Calculated properties

Crystal & Space group & Case & Method & Remark & ΔE$_{f}$ [eV] \\
\hline
IrCuAl$_{2}$ & Cmme, #67 & neutral antisite aluminum on the copper sublattice (Al$_\text{Cu}$), 32-atom cell, chemical potentials of the pure elements & optB86b-vdW & doubtful: it includes the strain energy of another functional's geometry & 1.42 \\
VMnIrNi & Pmmm, #47 & neutral antisite manganese on the iridium sublattice (Mn$_\text{Ir}$), 32-atom cell, chemical potentials of the pure elements & DFT-LDA & doubtful & 0.94 \\
In6GaAs2Sb5 & Cm & neutral As vacancy (next to 3 Ga and 1 In), 42-atom cell, from the pure elements & r2SCAN+D3(BJ) & - & 2.17 \\
YFe$_{6}$Ga$_{6}$ & Immm, #71 & neutral antisite iron on the gallium sublattice (Fe$_\text{Ga}$) (site 2 of 3), 26-atom cell, chemical potentials of the pure elements & SOGGA & doubtful: it includes the strain energy of another functional's geometry & 1.19 \\
TaNi6Zn & P4/mmm & neutral Ta vacancy, 32-atom cell, from the pure elements & MACE-MPA-0 (machine-learned potential) & - & 3.70 \\
Sc$_{2}$InHf$_{2}$N$_{5}$ & C2/m, #12 & neutral nitrogen vacancy (V$_\text{N}$) (next to 3 Hf and 3 In), 30-atom cell, chemical potentials of the pure elements & HSE06 hybrid DFT & doubtful: it includes the strain energy of another functional's geometry & 2.16 \\
CaSnN2 & No. 122 & point defect Sn_{i} (q = 0), 32-atom cell, from the pure elements & HSE06 hybrid DFT & doubtful: it includes the strain energy of another functional's geometry & 5.91 \\
K3TiNb2O9 & P-3m1 & neutral Nb vacancy, 30-atom cell, from the pure elements & HSE06 hybrid DFT & doubtful: it includes the strain energy of another functional's geometry & 17.86 \\
Ge$_{5}$Si$_{3}$C$_{6}$ & P1, #1 & neutral antisite silicon on the carbon sublattice (Si$_\text{C}$) (site 4 of 6), 28-atom cell, chemical potentials of the pure elements & DFT (PBEsol) & - & 1.36 \\
ThRuSi$_{3}$ & I4mm, #107 & neutral antisite ruthenium on the thorium sublattice (Ru$_\text{Th}$), 25-atom cell, chemical potentials of the pure elements & PET-OMat-S (machine-learned potential) & - & 4.25 \\
AuAgF$_{6}$ & P312, #149 & neutral copper interstitial (Cu$_\text{i}$), 24-atom cell, chemical potentials of the pure elements & vdW-DF & doubtful: it includes the strain energy of another functional's geometry & -2.31 \\
MnPd$_{6}$Bi & P4/mmm, #123 & neutral palladium vacancy (V$_\text{Pd}$) (next to 4 Bi and 8 Pd), 32-atom cell, chemical potentials of the pure elements & HSE06 hybrid DFT & doubtful: it includes the strain energy of another functional's geometry & 0.83 \\